Calculations on the reaction Ru(tmm)(CO)3 → Ru(tmm)(CO)2* + CO (Ru(tmm)(CO)3 = tricarbonyl(trimethylenemethane)ruthenium) at a full inhibitor layer of (dimethylamino)trimethylsilane (bound by SiMe3(NMe2) + H* → SiC3H9* + C2H7N; 3.1 per nm²), less one molecule per cell, on (-111) facet of monoclinic HfO2 bearing 2.3 terminal and 2.3 bridging hydroxyl (OH) groups per square nanometer (1.31 nm² periodic slab model) with optB88-vdW//r²SCAN+rVV10 (remark: not checked against measurements; the reference layer relaxed to a lower form) yield an apparent activation energy relative to the separated reactants of 1.70 eV, an E_a from the adsorbed state of 2.37 eV, an E_TS(inhibited) − E_TS(uninhibited), each at its best site of 1.20 eV, a ΔE_rxn (separated reactants → adsorbed products) of 1.58 eV and an energy of the separated products relative to the separated reactants of 1.59 eV.